Calculated properties

Formula & Space group & System & Functional & E(ε) − E(0) [meV per atom] & Uniaxial stress (tension positive) [GPa] \\
\hline
ZrNbN$_2$ & P4/mmm & -1.5% uniaxial strain along [100] & PET-MAD-S 1.6 (machine-learned potential) & 1.606 & -3.114 \\